Simulation summary

* cubic titanium trialuminide: r2SCAN bulk modulus 116 GPa [experiment: TiAl3 (tI8, I4/mmm): bulk modulus = 105.6 GPa (polycrystal, average of single-crystal constants)]
* LaPdBi (P63/mmc): r2SCAN+rVV10 bulk modulus 80 GPa
* Ni2TmSi2 (I4/mmm, No. 139): PBE bulk modulus 142 GPa
* V2CH2 (P-3m1, No. 164): r2SCAN bulk modulus 227 GPa
* Ga2Sc (P6/mmm, No. 191): PBE bulk modulus 80 GPa
* PbNiO3 (lead nickelate) (R3c, No. 161): PBE bulk modulus 117 GPa
* Bi6SrNa (Fm-3m, No. 225): r2SCAN+rVV10 bulk modulus 47 GPa
* CsCd4As3 (P4/mmm): r2SCAN bulk modulus 30 GPa
* BiNiLa (F-43m, No. 216): r2SCAN bulk modulus 77 GPa
* CoHf (Pnma, No. 62): r2SCAN bulk modulus 170 GPa
* LiNbF6 (lithium hexafluoroniobate) (R-3, No. 148): r2SCAN bulk modulus 12 GPa
* TiIrPt2 (P4/mmm): r2SCAN bulk modulus 282 GPa
* LaZn2 (Fd-3m): PBE bulk modulus 57 GPa
* TcKF6 (R-3, No. 148): r2SCAN bulk modulus 20 GPa
* ordered ThSe1.5S0.5 (Pmn21, No. 31): r2SCAN+rVV10 bulk modulus 96 GPa
* NaBiF6 (sodium hexafluorobismuthate) (R-3, No. 148): r2SCAN+rVV10 bulk modulus 19 GPa